Calculated properties

crystal  functional  remark  activation barrier from the separately adsorbed reactants [eV]
step in which adsorbed CH3CH2OH and adsorbed O react to give adsorbed CH3CH2O and adsorbed OH on W(110)  r²SCAN+rVV10//rev-vdW-DF2  the same calculation in rev-vdW-DF2 missed its lab check; a lower minimum lies just before the saddle  0.25
elementary step H2* + I* → HI* + H* on Mo3Si(110) with Si termination  rev-vdW-DF2  this method missed its lab check; the top lies below the separated reactants or products  1.11
the reaction Ir(CH2CHCH2)(CO)3* + O* → Ir(CH2CCH2)(CO)3* + OH* on Ir(211)  RPBE//rev-vdW-DF2  the barrier may be far too high, as the path may not begin at the reactant's lowest pose; probably too high; only an estimate, as no saddle converged  1.08
reaction between adsorbed Al(CH3CH(CH2)CH3)2 and adsorbed CuI that yields adsorbed Al(CH3CH(CH2)CH3)2I and an adsorbed Cu atom on the Al-terminated (001) surface of θ-CuAl2  rev-vdW-DF2  this method missed its lab check; the barrier may be too low, as DFT didn't follow the whole path  0.82
the reaction CH3CH* + O* → CH2CH* + OH* on Ru(0001)  rev-vdW-DF2  this method missed its lab check  1.37
elementary step AlH(CH3)2F* + TiF3* → Al(CH3)2F* + TiHF3* on Al-terminated Al3Ti(110)  rev-vdW-DF2  this method missed its lab check  0.24
the reaction CH3C(CH3)N* + O* → CH3C(CH2)N* + OH* on Mo(110)  r²SCAN+rVV10//rev-vdW-DF2  the same calculation in rev-vdW-DF2 missed its lab check  1.32
Al(N(CH3)2)3* + RuCl2(CO)3* → Al(N(CH3)2)3Cl* + RuCl(CO)3* on the Al-terminated RuAl(100) surface  RPBE//rev-vdW-DF2  close to its periodic image, so may depend on the cell's size; further bonds break past the saddle  1.53